formula & symmetry & case & functional & remark & mean radial displacement of the defect's first coordination shell (positive outward) [Å] & maximum host-atom displacement Δr$_{max}$ [Å] \\
\hline
Na2MnCoAs2 & P-4m2 & neutral Co vacancy, 24-atom cell & DFT-PBE & doubtful & 0.034 & 0.075 \\